Calculated properties

- Si2CN4 (Aea2, orthorhombic), point defect Mn_{i}: DFT (r2SCAN) nearest-neighbour Mn–N distance, charge state +2 2.16 Å, nearest-neighbour Mn–N distance, charge state +1 2.05 Å, nearest-neighbour Mn–C distance, charge state 0 2.03 Å, nearest-neighbour Mn–C distance, charge state -1 1.96 Å, nearest-neighbour Mn–C distance, charge state -2 1.94 Å